Calculated properties

## Si0.5Ge0.5(100), with OH on each dimer's Si and H on its Ge, on alternate sides of the row, surface O atom (bonded to H and Si, and to Hf of the adsorbate; donating an H bond to O; 0.2 Å above the adsorbate-free surface's top heavy atom) beside intact adsorbed Hf(NMe2)4, coverage 0.82 per nm²
r2SCAN on r2SCAN+rVV10 geometries results
remark: one random arrangement of the alloy; at best metastable, as a reacted form is lower
ground-state QTAIM charge of O: -1.46 e
Bader charge on O in the core-hole state, including the charge of the hole: -0.93 e